With HSE06, we obtain for InSc2Zr (#123) a DOS near E_F (about ±0.2 eV) of 0.676 states/eV per atom and a Fermi-surface average of v_F of 3.973 10⁵ m/s. With TPSS, we obtain for Nb3Mo2Ru (#123) a DOS near E_F (about ±0.2 eV) of 0.734 states/eV per atom. Calculations on PSF3 (#31) (at 1 GPa) with PET-MAD-S 1.6+D3(BJ) (machine-learned potential) yield a lowest zone-center optical phonon frequency (negative if imaginary) of 53.38 cm⁻¹. Calculations on HgAlSI (P3m1) with DD-RSH-CAM yield a calculated bandgap energy of 2.09 eV. Calculations on Pb2CdSnTe4 (#160) (+2% uniaxial strain along [0001]) with r2SCAN yield a calculated bandgap energy of 0.32 eV. With MACE-MPA-0 (machine-learned potential), we obtain for B2AsN (#115) (+1% biaxial strain in the (001) plane) (remark: doubtful: it relaxed to a cell whose proportions differ from the given one's by over 8%) a lowest zone-center optical phonon frequency (negative if imaginary) of 315.1 cm⁻¹. Calculations on VCo3S4 (P-43m) with PBEsol yield a formation energy per atom of -0.61 eV per atom. With HSE06+D3(BJ), we obtain for Sc2CH2 (#164) a compression modulus of 133 GPa.